r2SCAN on r2SCAN+rVV10 geometries predicts that the reaction Ge-Ge + H2S → Ge-SH + H-Ge of one molecule with one Ge-Ge bond in amorphous GeSe (at one 2.6 Å bond picked for a low transition state, with the attacked Ge bonded to 2 Se and 1 Ge, and the leaving Ge to 2 Se and 2 Ge at angles of 103°, 110° and 127° to the bond) (remark: the same calculation in r2SCAN+rVV10 missed its lab check on reaction energies; a learned potential made the glass; other bonds change too; includes a lasting rearrangement of the glass) has a reaction energy (from the free gas and the empty glass, negative if favourable) of 0.86 eV.
RPBE//rev-vdW-DF2 gives NH2(ads) → NH(ads) + H(ads) on Ti5Si3(0001) with mixed Si/Ti termination (remark: not checked against measurements; the program warned about an electronic state) a reaction energy (each species adsorbed separately) of -1.63 eV.
RPBE//rev-vdW-DF2 gives the splitting of adsorbed Ta(CH3O)5(NH2) into adsorbed Ta(CH3O)5(NH) and one hydrogen adatom on the nitrogen-terminated (10-11) plane of epsilon-phase TaN (remark: this method puts whole depositions too far uphill) a reaction energy (each species adsorbed separately) of -1.78 eV.
optB88-vdW//rev-vdW-DF2 predicts that Al(CH3)F* → Al(CH3)* + F* on the Al-terminated NiAl(100) surface (remark: this method puts whole depositions too far uphill) has a reaction energy (each species adsorbed separately) of -0.40 eV.